TiTaNbRu₃ (P4mm, No. 99), (110) slab, 8.6 Å thick film by HSE03 (remark: doubtful) → N(E) within ~0.2 eV of EF 0.719 states/eV per atom
strontium peroxide (Immm, No. 71), (100) slab, 6.3 Å thick film by HSE06 → average nearest-neighbour interatomic distance 1.818 Å, film thickness (nucleus to nucleus) 4.107 Å, minimum atomic pair distance r_min 1.463 Å
Ti2TaSi2 (P4/mbm) by r2SCAN → volume per atom 15.2 A^3/atom
LiSc₂BiO₆ (R3, No. 146), Sb dopant on a Bi site (SbBi), x_Sb = 14.3% by HISS (remark: doubtful: the cell isn't fully relaxed) → calculated largest gap near EF 4.811 eV, calculated E_LUMO − E_HOMO 4.811 eV
MgIn₂HfO₆ (R3, No. 146), neutral H in an interstitial position (Hᵢ), vs. pure elements, 40 atoms/cell by r2SCAN → formation energy 1.80 eV
Sc₅S₇ (C2/m, No. 12), O dopant on a S site (OS) (site 4 of 4), substitution level 1/21 by HSE06 (remark: doubtful: it includes the strain energy of another functional's geometry) → ΔE_sub -1.12 eV
MoPd₁₂Au₃ (P4/mmm, No. 123) by GAM → N(E) within ~0.4 eV of EF 1.114 states/eV per atom
Cd5Se4Te (I-4) by r2SCAN → volume per atom 30.0 A^3/atom
MoNi2Si3 (R3m), (11-20) surface, 3.7 Å film by r2SCAN → vacuum work function 4.66 eV
Ti₄NbAl₁₁ (P4mm, No. 99), Hf dopant on a Nb site (HfNb), substitution level 1/4 by MS1 (remark: doubtful: it includes the strain energy of another functional's geometry) → ΔE_sub 0.19 eV
Ru2Si (Pnma), Ag substituting for Si, 1 in 8 by PBEsol → ΔE_sub 4.11 eV
Hf₃Ir₃GaGe₂ (P6̄2m, No. 189) by PET-OMAD-S (machine-learned potential) → bulk modulus K 192 GPa